Calculations on BaPr2In2O7 (space group P42/mnm) (at 300 K) with r²SCAN yield a frequency at which the normalised accumulated lattice thermal conductivity reaches 50% of 47 1/cm and a frequency at which the normalised accumulated lattice thermal conductivity reaches 90% of 178 1/cm.
Calculations on CaRh$_2$B$_2$ (space group Fddd) (absolute temperature 300 K) with r²SCAN yield a frequency at which the normalised accumulated lattice thermal conductivity reaches 50% of 80 1/cm and a frequency at which the normalised accumulated lattice thermal conductivity reaches 90% of 180 1/cm.
Calculations on HTB-FeF$_3$ (space group Cmcm) (absolute temperature 600 K) with r2SCAN+U yield a frequency at which the normalised accumulated lattice thermal conductivity reaches 50% of 88 1/cm and a frequency at which the normalised accumulated lattice thermal conductivity reaches 90% of 366 1/cm.
With r2SCAN+rVV10, we obtain for BaGa2As2 (space group P21/c) (at 300 K) a frequency at which the normalised accumulated lattice thermal conductivity reaches 50% of 34 1/cm and a frequency at which the normalised accumulated lattice thermal conductivity reaches 90% of 83 1/cm.
With r²SCAN, we obtain for La$_3$InS$_6$ (space group P2$_1$2$_1$2) (absolute temperature 600 K) a frequency at which the normalised accumulated lattice thermal conductivity reaches 50% of 43 1/cm and a frequency at which the normalised accumulated lattice thermal conductivity reaches 90% of 112 1/cm.
With r²SCAN, we obtain for La$_4$Ti$_3$O$_{12}$ (space group R$\bar{3}$) (absolute temperature 300 K) a frequency at which the normalised accumulated lattice thermal conductivity reaches 50% of 65 1/cm and a frequency at which the normalised accumulated lattice thermal conductivity reaches 90% of 285 1/cm.
With r²SCAN, we obtain for columbite-type MgV$_2$O$_6$ (absolute temperature 600 K) a frequency at which the normalised accumulated lattice thermal conductivity reaches 50% of 90 1/cm and a frequency at which the normalised accumulated lattice thermal conductivity reaches 90% of 326 1/cm.
Calculations on AgCrZrS$_4$ (space group Imma) (absolute temperature 300 K) with r²SCAN yield a frequency at which the normalised accumulated lattice thermal conductivity reaches 50% of 39 1/cm and a frequency at which the normalised accumulated lattice thermal conductivity reaches 90% of 149 1/cm.
Calculations on Ba3Rh2HfO9 (space group P-3m1) (at 300 K) with r²SCAN yield a frequency at which the normalised accumulated lattice thermal conductivity reaches 50% of 59 1/cm and a frequency at which the normalised accumulated lattice thermal conductivity reaches 90% of 190 1/cm.
Calculations on Gd2OS2 (space group P21/c) (at 300 K) with r²SCAN yield a frequency at which the normalised accumulated lattice thermal conductivity reaches 50% of 43 1/cm and a frequency at which the normalised accumulated lattice thermal conductivity reaches 90% of 127 1/cm.
With r²SCAN, we obtain for SrCa$_5$S$_6$ (space group C2/m) (absolute temperature 300 K) a frequency at which the normalised accumulated lattice thermal conductivity reaches 50% of 76 1/cm and a frequency at which the normalised accumulated lattice thermal conductivity reaches 90% of 182 1/cm.
Calculations on BaMg$_2$O$_3$ (space group Immm) (absolute temperature 600 K) with r²SCAN yield a frequency at which the normalised accumulated lattice thermal conductivity reaches 50% of 117 1/cm and a frequency at which the normalised accumulated lattice thermal conductivity reaches 90% of 414 1/cm.
Calculations on Ta6S (space group C2/c) (at 300 K) with r²SCAN yield a frequency at which the normalised accumulated lattice thermal conductivity reaches 50% of 49 1/cm and a frequency at which the normalised accumulated lattice thermal conductivity reaches 90% of 138 1/cm.
With r²SCAN, we obtain for CaMg$_2$CrN$_4$ (space group Pmn2$_1$) (absolute temperature 300 K) a frequency at which the normalised accumulated lattice thermal conductivity reaches 50% of 75 1/cm and a frequency at which the normalised accumulated lattice thermal conductivity reaches 90% of 228 1/cm.
Calculations on Cs$_3$SbS$_4$ (space group Pnma) (absolute temperature 300 K) with r2SCAN+rVV10 yield a frequency at which the normalised accumulated lattice thermal conductivity reaches 50% of 21 1/cm and a frequency at which the normalised accumulated lattice thermal conductivity reaches 90% of 63 1/cm.
Calculations on BaCoOsO$_6$ (space group P312) (absolute temperature 600 K) with r2SCAN+U yield a frequency at which the normalised accumulated lattice thermal conductivity reaches 50% of 57 1/cm and a frequency at which the normalised accumulated lattice thermal conductivity reaches 90% of 190 1/cm.
Calculations on Sr2YRuO6 (space group P21/c) (at 300 K) with r²SCAN yield a frequency at which the normalised accumulated lattice thermal conductivity reaches 50% of 61 1/cm and a frequency at which the normalised accumulated lattice thermal conductivity reaches 90% of 183 1/cm.
With r²SCAN, we obtain for alpha-LiAlO$_2$ (absolute temperature 300 K) a frequency at which the normalised accumulated lattice thermal conductivity reaches 50% of 212 1/cm and a frequency at which the normalised accumulated lattice thermal conductivity reaches 90% of 472 1/cm.
Calculations on La6FeGe2S14 (space group P3) (at 300 K) with r²SCAN yield a frequency at which the normalised accumulated lattice thermal conductivity reaches 50% of 36 1/cm and a frequency at which the normalised accumulated lattice thermal conductivity reaches 90% of 76 1/cm.
With r²SCAN, we obtain for Gd3MgAlS7 (space group P63) (at 600 K) a frequency at which the normalised accumulated lattice thermal conductivity reaches 50% of 36 1/cm and a frequency at which the normalised accumulated lattice thermal conductivity reaches 90% of 137 1/cm.
Calculations on Bi$_2$Ge$_3$Te$_6$ (space group R3m) (absolute temperature 600 K) with r2SCAN+rVV10 yield a frequency at which the normalised accumulated lattice thermal conductivity reaches 50% of 42 1/cm and a frequency at which the normalised accumulated lattice thermal conductivity reaches 90% of 103 1/cm.
With r2SCAN+U, we obtain for ErCrTeO6 (space group P-31c) (at 300 K) a frequency at which the normalised accumulated lattice thermal conductivity reaches 50% of 70 1/cm and a frequency at which the normalised accumulated lattice thermal conductivity reaches 90% of 206 1/cm.
Calculations on AuSeO$_3$ (space group P$\bar{1}$) (absolute temperature 600 K) with r2SCAN+rVV10 yield a frequency at which the normalised accumulated lattice thermal conductivity reaches 50% of 45 1/cm and a frequency at which the normalised accumulated lattice thermal conductivity reaches 90% of 203 1/cm.
With r2SCAN+rVV10, we obtain for YInSe3 (space group P3m1) (at 600 K) a frequency at which the normalised accumulated lattice thermal conductivity reaches 50% of 44 1/cm and a frequency at which the normalised accumulated lattice thermal conductivity reaches 90% of 77 1/cm.
With r²SCAN, we obtain for Gd2Ti4O11 (space group C2/c) (at 300 K) a frequency at which the normalised accumulated lattice thermal conductivity reaches 50% of 53 1/cm and a frequency at which the normalised accumulated lattice thermal conductivity reaches 90% of 221 1/cm.
With r2SCAN+rVV10, we obtain for CsGdTe$_4$ (space group P4/nbm) (absolute temperature 300 K) a frequency at which the normalised accumulated lattice thermal conductivity reaches 50% of 28 1/cm and a frequency at which the normalised accumulated lattice thermal conductivity reaches 90% of 68 1/cm.
Calculations on hexagonal WC (absolute temperature 300 K) with r²SCAN yield a frequency at which the normalised accumulated lattice thermal conductivity reaches 50% of 159 1/cm and a frequency at which the normalised accumulated lattice thermal conductivity reaches 90% of 223 1/cm.
Calculations on AlVO3 (space group P21/m) (at 600 K) with r2SCAN+U yield a frequency at which the normalised accumulated lattice thermal conductivity reaches 50% of 104 1/cm and a frequency at which the normalised accumulated lattice thermal conductivity reaches 90% of 314 1/cm.
With r²SCAN, we obtain for AgMg$_2$InS$_4$ (space group I$\bar{4}$2m) (absolute temperature 300 K) a frequency at which the normalised accumulated lattice thermal conductivity reaches 50% of 35 1/cm and a frequency at which the normalised accumulated lattice thermal conductivity reaches 90% of 131 1/cm.
With r²SCAN, we obtain for KNaTiO$_3$ (space group C2/c) (absolute temperature 600 K) a frequency at which the normalised accumulated lattice thermal conductivity reaches 50% of 79 1/cm and a frequency at which the normalised accumulated lattice thermal conductivity reaches 90% of 503 1/cm.
With r²SCAN, we obtain for Li$_2$W$_2$O$_7$ (space group P$\bar{1}$) (absolute temperature 600 K) a frequency at which the normalised accumulated lattice thermal conductivity reaches 50% of 41 1/cm and a frequency at which the normalised accumulated lattice thermal conductivity reaches 90% of 168 1/cm.
With r²SCAN, we obtain for TlP$_5$ (space group Pmc2$_1$) (absolute temperature 300 K) a frequency at which the normalised accumulated lattice thermal conductivity reaches 50% of 129 1/cm and a frequency at which the normalised accumulated lattice thermal conductivity reaches 90% of 288 1/cm.